First-principles data

Task: estimate the r2SCAN+rVV10 result for the tin monoxide (001)–thallium (0001) interface.
Answer: interfacial spacing d 3.23 Å

Task: estimate the HSE06 with spin–orbit coupling result for a germanium/silicon heterostructure (substrate: Si(110)).
Answer: conduction band offset E_c(Si) − E_c(Ge) -0.144 eV, valence band offset E_v(Ge) − E_v(Si) 1.09 eV, calculated band gap of Ge 0.173 eV and calculated band gap of Si 1.12 eV
When the interface of Ge with Si is measured, the valence band offset is 0.22 eV (in size, Si grown on Ge, approximate, not strain-free). When the interface of Si with Ge is measured, the conduction band offset is 0.222 eV (in size, 298 K, n-Ge on p-Si heterojunction, capacitance-voltage).

Task: estimate the DFT-r2SCAN result for ZrTiC (space group C2/m).
Answer: ρ 5.49 g cm⁻³, energy relative to the most stable decomposition products 49 meV per atom, cohesive energy (E_coh) 6.70 eV/atom and total density of states (TDOS) at E_F 0.64 per eV per atom

Task: estimate the DFT-r2SCAN result for NiTi2Zr (space group #63).
Answer: total magnetic moment per atom 0.00 μB/atom